Formula  System  Functional  Remark  Result
clean AlN(10-10) surface  C atom (bonded to 3 H and In, and to Al of the surface; one of 2 alike) of intact adsorbed InMe3, coverage 1.08 × 10¹⁴ cm⁻²  PBEsol ΔSCF on r2SCAN+rVV10 geometries  its lab check passed, but had no case like this; partly dissociated, with a bond stretched by over 18%; at best metastable, as a reacted form is lower  BE(C 1s) relative to E_vac of the surface prior to adsorption (single-line experimental calibration) 288.72 eV
Mo(110), with half a layer of O in threefold hollows (2×1)  C atom (bonded to 3 F and C) of intact adsorbed CF3COOH, coverage 0.89 per nm²  r2SCAN ΔSCF on r2SCAN+rVV10 geometries  its lab check passed, but had no case like this; at best metastable, as a reacted form is lower  C 1s core-level binding energy relative to EF (calibrated against one experimental peak) 292.36 eV
hydroxylated α-Al2O3(0001), with 15.3 bridging OH per nm²  C atom (in C2H6Al; bonded to 3 H and Al; one of 2 alike) of the adsorbed product of the step O-H* + AlMe3 → O-AlMe2* + CH4, coverage 0.73 per nm²  PBEsol ΔSCF on r2SCAN+rVV10 geometries  its lab check passed, but had no case like this; the product may have lower forms  BE(C 1s) relative to E_vac of the surface prior to adsorption (single-line experimental calibration) 287.05 eV
gaseous imidazole  C atom (bonded to H, C and N; the higher in binding energy of 2 such), isolated molecular species  RPBE ΔSCF on r2SCAN+rVV10 geometries  -  C 1s binding energy (referenced to the vacuum level, calibrated to one measured line) 291.18 eV; ΔEB(C 1s) relative to C bound to 4 H in CH4(g) 0.34 eV
β-Si3N4(0001) surface with 6.0 NH2 and 6.0 NH groups per nm²  C atom (in C13H17HfO; bonded to 3 H and O) of the adsorbed product of the step N-H* + Hf(MeCp)2Me(OMe) → N-Hf(MeCp)2(OMe)* + CH4, coverage 0.67 × 10¹⁴ cm⁻²  r2SCAN ΔSCF on r2SCAN+rVV10 geometries  its lab check passed, but had no case like this; the product may have lower forms  BE(C 1s) relative to E_vac of the surface prior to adsorption (single-line experimental calibration) 290.84 eV
amorphous SiO2 with 4.1 OH groups/nm²  C atom (in a molecule with no bond to the surface; bonded to H and 2 C; one of 5 alike) of intact adsorbed benzaldehyde, coverage 0.69 × 10¹⁴ cm⁻²  r2SCAN ΔSCF on r2SCAN+rVV10 geometries  its lab check passed, but had no case like this; one small patch, and a learned potential made the glass; the surface is metastable, as it has a lower form; at best metastable, as a reacted form is lower  BE(C 1s) relative to E_vac of the surface prior to adsorption (single-line experimental calibration) 290.24 eV
O(2×2)/Ru(0001) surface with hcp-site O at 1/4 ML coverage  C atom (bonded to 2 H and 2 C) of intact adsorbed (2,4-dimethylpentadienyl)(ethylcyclopentadienyl)ruthenium, coverage 0.99 × 10¹⁴ cm⁻²  RPBE ΔSCF on r2SCAN+rVV10 geometries  its lab check passed, but had no case like this; the hole is probably overscreened in this small cell  C 1s core-level binding energy relative to EF (calibrated against one experimental peak) 285.33 eV
clean NiAl(110) surface  C atom (bonded to 3 H and N; one of 4 alike) of intact adsorbed SiH2(NMe2)2, coverage 1.08 × 10¹⁴ cm⁻²  PBEsol ΔSCF on r2SCAN+rVV10 geometries  its lab check passed, but had no case like this; the hole is probably overscreened in this small cell  C 1s core-level binding energy relative to EF (calibrated against one experimental peak) 286.10 eV
clean C54 TiSi2(001) surface  C atom (in C3H9Si; bonded to 3 H and Si; one of 2 alike) of reacted SiHMe3 (split into C3H9Si (on Si and Ti) and H (on Si and Ti)), coverage 0.64 × 10¹⁴ cm⁻²  r2SCAN ΔSCF on r2SCAN+rVV10 geometries  its lab check passed, but had no case like this; the thin slab distorts; the surface is metastable, as it has a lower form; other products may be lower  C 1s core-level binding energy relative to EF (calibrated against one experimental peak) 284.46 eV
pristine am-InGaZnO4 surface  C atom (bonded to O and Mo; one of 6 alike) of intact adsorbed Mo(CO)6, coverage 0.86 × 10¹⁴ cm⁻²  PBEsol ΔSCF on r2SCAN+rVV10 geometries  its lab check passed, but had no case like this; one small patch, and a learned potential made the glass  BE(C 1s) relative to E_vac of the surface prior to adsorption (single-line experimental calibration) 293.10 eV
bare cubic TaN(100), distorted  C atom (bonded to H and 2 C, and to Ta of the surface) of intact adsorbed acetylacetone (enol), coverage 0.65 per nm²  RPBE ΔSCF on r2SCAN+rVV10 geometries  its lab check passed, but had no case like this; the thin slab distorts; the surface is metastable, as it has a lower form; the slab is probably too thin, so it may be 0.4 eV off; at best metastable, as a reacted form is lower  C 1s core-level binding energy relative to EF (calibrated against one experimental peak) 284.69 eV
bare Rh(111)  C atom (in C2H5Zn; bonded to 2 H, C and Zn) of reacted ZnEt2 (split into C2H5Zn (on Rh) and C2H5 (on Rh)), coverage 1.01 per nm²  PBEsol ΔSCF on r2SCAN+rVV10 geometries  its lab check passed, but had no case like this; other products may be lower; a charge-transfer final state, so the main line may lie higher  C 1s core-level binding energy relative to EF (calibrated against one experimental peak) 283.12 eV